First-principles data

P6_3/mmc Mg(10-11)/C2/c Y2SiO5(10-1) interface | r2SCAN+rVV10 with HSE06 band edges (remark: this method failed a lab check: a barrier's change between two metals on one substrate) | barrier height Φ_Bn 1.27 eV | barrier height Φ_Bp 5.29 eV
P6_3/mmc VP(10-10)/F-43m BAs(110) | r2SCAN+rVV10 | shortest nearest-neighbor distance across the interface 1.91 angstrom | interface dipole -0.268 eV
junction between β-Ga1.25Al0.75O3 and β-Ga1.75Al0.25O3, pseudomorphic on β-Al1.25In0.5Ga0.25O3(010) | a dielectric-dependent hybrid with spin–orbit coupling (remark: this method failed a lab check: barrier for holes) | valence-band offset (β-Ga1.25Al0.75O3 minus β-Ga1.75Al0.25O3) 0.00178 eV
I4mm Pb2ZrTiO6(100) [perovskite (110)]/F-43m TiPtGe(110) interface, lattice match 2 | r2SCAN+rVV10 with HSE06 band edges | valence-band offset (Pb2ZrTiO6 minus TiPtGe) -2.31 eV
Fm-3m Al(110)/Pm-3n V3Sb(110) | r2SCAN+rVV10 | W_sep 4.57 J/m2 | shortest nearest-neighbor distance across the interface 2.46 angstrom | contact potential difference Φ(Al) − Φ(V3Sb) 0.406 eV
R-3m GeSb2Te4(0001) on I-42m Cu2CdSnTe4(101) | r2SCAN+rVV10 | W_sep 0.294 J/m2 | shortest nearest-neighbor distance across the interface 3.47 angstrom | interface dipole -0.259 eV
P-3m1 Ho2O2Se(0001)/Cmcm Ta3N5(001) | r2SCAN+rVV10 | W_sep 1.99 J/m2 | shortest nearest-neighbor distance across the interface 1.94 angstrom | interface dipole 0.164 eV
P-3m1 Rb2PtC2(10-10)/Fd-3m La2Zr2O7(110) interface | r2SCAN+rVV10 with HSE06 band edges | valence-band offset (Rb2PtC2 minus La2Zr2O7) 3.51 eV | conduction-band offset (Rb2PtC2 minus La2Zr2O7) -0.546 eV
Pt(111) on HfO2(001) (tetragonal zirconia structure) | r2SCAN+rVV10 (remark: this method failed a lab check: a work of adhesion's change between two substrates) | W_sep 1.38 J/m2 | effective work of adhesion min(W_sep, 2γ_metal) 1.38 J/m2 | equilibrium wetting angle θ_eq 110 deg
Pm-3m LaMg(100) on I-42d AgAlSe2(101) | r2SCAN+rVV10 with HSE06 band edges (remark: this method failed a lab check: a barrier's change between two metals on one substrate) | barrier height Φ_Bn 0.502 eV | barrier height Φ_Bp 1.81 eV
P4_2/mnm GeO2(110)/C2/m Ga4GeO8(001) interface | r2SCAN+rVV10 with HSE06 band edges | valence-band offset (GeO2 minus Ga4GeO8) 0.459 eV | conduction-band offset (GeO2 minus Ga4GeO8) -0.0391 eV
Fm-3m Ag(111)/R-3m MgAl2Se4(0001) | r2SCAN+rVV10 (remark: this method failed a lab check: work of separation) | W_sep 0.414 J/m2
BN/HfNCl van der Waals heterostructure | HSE06 with r2SCAN's spin-orbit shift | calculated E_g(HfNCl) 3.37 eV | calculated E_g(BN) 5.65 eV
Pnma SrZrO3(101)/Pnma CsPbBr3(010) | r2SCAN+rVV10 | W_sep 0.963 J/m2 | shortest nearest-neighbor distance across the interface 2.39 angstrom | interface dipole -1.27 eV
Fm-3m Au(100)/P2_12_12_1 KAs(001) interface | r2SCAN+rVV10 with HSE06 band edges (remark: this method failed a lab check: a barrier's change between two metals on one substrate) | barrier height Φ_Bn 0.403 eV | barrier height Φ_Bp 0.943 eV
P63/mmc Re(10-10) on F-43m BP(110), fit 2 | r2SCAN+rVV10 with HSE06 band edges (remark: this method failed a lab check: a barrier's change between two metals on one substrate) | barrier height Φ_Bn 1.33 eV | barrier height Φ_Bp 0.618 eV
I4/mmm Ca4Sb2O(001)/Fm-3m MgO(100) | r2SCAN+rVV10 | W_sep 0.521 J/m2 | shortest nearest-neighbor distance across the interface 2.37 angstrom | interface dipole 0.818 eV
Pnma CaMnO3(010) on P4/nmm WO3(001) | r2SCAN+rVV10 with HSE06 band edges | valence-band offset (CaMnO3 minus WO3) 0.496 eV | conduction-band offset (CaMnO3 minus WO3) 0.741 eV
P2/c MgWO4(010)/I4/mmm Ba4As2O(101) | r2SCAN+rVV10 | W_sep 0.789 J/m2 | shortest nearest-neighbor distance across the interface 2.59 angstrom | interface dipole 0.909 eV
SnO on In2Se3-oct | r2SCAN+rVV10 | binding energy per unit area 11.2 meV/Å² | interlayer spacing 3.79 angstrom | interface dipole -0.266 eV
Pm-3m ZrRu(110)/P6_3/mmc BN(0001) | r2SCAN+rVV10 (remark: this method failed a lab check: work of separation) | W_sep 0.500 J/m2
P6_3mc MgTe(11-20)/P4mm PbTiO3(100) interface | r2SCAN+rVV10 with HSE06 band edges | valence-band offset (MgTe minus PbTiO3) 1.67 eV | conduction-band offset (MgTe minus PbTiO3) 1.93 eV
P63/mmc Zr(0001) on Pm-3n Cr3Si(111) | r2SCAN+rVV10 | W_sep 4.97 J/m2 | shortest nearest-neighbor distance across the interface 2.61 angstrom | contact potential difference Φ(Zr) − Φ(Cr3Si) 0.262 eV
Pna2_1 CdP2(100)/I-4 Cu2ZnSnS4(001), lattice match 3 | r2SCAN+rVV10 | W_sep 1.22 J/m2 | shortest nearest-neighbor distance across the interface 2.24 angstrom | interface dipole 0.261 eV